Calculated properties

Compound, System, Functional, Remark, Reaction energy at infinite separation of the adsorbed species [eV]
the reaction Si(CH3)3(N(C(CH3)(NCH3))(CH3))* → Si(CH3)2(N(C(CH3)(NCH3))(CH3))* + CH3* on Ru(0001), -, rev-vdW-DF2, not checked against measurements, -1.25
SiH(a) → H(a) + Si(a) on the (110) face of molybdenum precovered with silicon at 14.3 atoms/nm², periodic surface cell of 1.12 square nanometres, rev-vdW-DF2, "not checked against measurements; the surface itself rearranges; the layer rearranges into a higher form than its reference, and a lower one may exist", -0.25